{"formula": "amorphous SiO₂ with 4.1 OH/nm²", "case": "band of the antisymmetric C-H stretch of CH3 bonded to C (2 modes per cell) at the reacting site before the step O-H* + O-Ru(EtCp)* → (O)2Ru* + EtCpH (earlier: Ru(EtCp)(dmpd) binds at O-H and loses dmpd as Hdmpd; dmpd = 2,4-dimethylpentadienyl), A_cell = 1.5 nm²", "xc": "PBEsol", "remark": "not checked against measurements; one small patch, and a learned potential made the glass; rough, from few k-points", "infrared intensity per cell, sum of the two in-plane polarizations [km/mol]": 58}